formula	symmetry	system	theory	remark	result	experimental value
ilmenite KSbO$_3$(11$\bar{2}$0)	-	t$_{film}$ = 8.2 Å	DFT-r2SCAN	-	ionization energy 6.55 eV	-
InAl3N4	Pm	Sc substituting for In, 1 in 4	rSCAN	-	calculated widest gap near the Fermi level 3.088 eV; calculated gap between filled and empty levels 3.088 eV	-
Sb$_2$S$_3$	R$\bar{3}$m, no. 166	nanosheet, 3-layer stack	HSEsol	-	calculated smallest direct gap 0.825 eV	bulk Sb2S3 (Pnma): smallest direct gap = 1.72 eV (single crystal, optical absorption)
TaWS$_4$	Cm, no. 8	nanosheet, 2-layer stack	optB88-vdW	-	work function 6.10 eV	-
WMo(100)	Cmmm, no. 65	t$_{film}$ = 11.0 Å	EAM (force field)	-	surface energy 2.77 J/m2	-
GeSi11	P1	-	DFT-r2SCAN	-	calculated band gap 0.76 eV	-
wurtzite AlAs	-	-	DFT-PBEsol	-	formation energy -0.43 eV/atom	AlAs (zincblende, F-43m): formation enthalpy = -116.3 kJ/mol, or -0.6027 eV/atom (300 K)
Sr4Fe2NiPtO12	I4/mmm	-	SevenNet-l3i5 (machine-learned potential)	-	highest zone-centre vibration of the computed cell 631.5 cm⁻¹	-
SnSi$_{11}$	Cm, no. 8	P atom occupying a Si lattice site (PSi) (site 3 of 11), 1-in-33 replacement	DFT-PBE	-	lattice constant a 17.04 Å; lattice constant b 3.933 Å; lattice constant c 7.870 Å; mean distance from the doped site to its 4 nearest neighbours 2.447 Å; change in volume per atom -0.706 %	-
WRuO$_4$(100)	Cmmm, no. 65	t$_{film}$ = 13.5 Å	RPBE	-	density of states within about 0.2 eV of the Fermi level 0.575 states/eV per atom	-
WMoS$_4$	P$\bar{6}$m2, no. 187	neutral Mo monovacancy (VMo), 24-atom supercell	rVV10	doubtful: the moment doesn't fit the electron count, so bands are partly filled on this k-mesh	net spin moment of the cell 1.809 μB; largest spin moment on one atom 0.261 μB	-
Al$_2$InGa$_3$As$_6$	P31m, no. 157	-	HSE06@PBE	-	calculated band gap 1.16 eV	-
Al$_6$AgAu	P4/mmm, no. 123	-	DFT-PBE	-	density of states within about 0.4 eV of the Fermi level 0.408 states/eV per atom; energy of mixing from Al3Ag and Al3Au in the Pm-3m structure 1.047 meV/atom	-
2H-GaAs	-	-	HSE06@PBE	-	calculated smallest direct gap 1.300 eV	GaAs (sphalerite, F-43m): band gap = 1.43 eV (at Γ)
beta-AgMgSb(100)	P4/nmm, no. 129	t$_{film}$ = 4.5 Å	PBE+D3	-	ionization energy 3.66 eV	-
Sr$_5$CaNb$_2$O$_8$	I4/mmm, no. 139	-	SevenNet-l3i5 (machine-learned potential)	-	formation energy -2.10 eV/atom	-
GeSi$_5$N$_8$	I$\bar{4}$, no. 82	neutral Si monovacancy (VSi) (site 1 of 2), 28-atom simulation cell, with respect to the elemental phases	SevenNet-0 (machine-learned potential)	-	formation energy 10.30 eV	-
InAlO$_3$	R3c, no. 161	Cd atom occupying an In lattice site (CdIn), 1-in-8 replacement	PBEsol+D3(BJ)	doubtful: the moment doesn't fit the electron count, so bands are partly filled on this k-mesh	net spin moment of the cell 0.795 μB; largest spin moment on one atom 0.064 μB	-
KBe$_2$BO$_3$F$_2$	R32, no. 155	neutral K monovacancy (VK), 36-atom supercell	r2SCAN+D3(BJ)	-	net spin moment of the cell 1 μB; largest spin moment on one atom 0.123 μB	-
B2 CoFe	Pm-3m	(110) surface, 9.9 Å film	DFT-PBE	-	net magnetic moment 2.23 μB/atom	-
Li2TaNbO6	R3	-	WC	-	calculated band gap 3.39 eV	-
CaCo2As2	I4/mmm	neutral Ca vacancy, 25-atom cell	RPBE	-	density of states within about 0.4 eV of the Fermi level 0.660 states/eV per atom; spin polarisation near the Fermi level 9.95 %; net spin moment of the cell 6.257 μB; largest spin moment on one atom 0.615 μB	-
Hf$_2$Zr$_2$C$_3$N	R3m, no. 160	neutral C antisite on the N site (CN), 32-atom simulation cell, with respect to the elemental phases	DFT-PBE	-	formation energy 1.75 eV	-
Si$_5$C$_2$Ge$_2$Sn	R3m, no. 160	-	DFT (LDA)	-	bulk modulus 93 GPa	-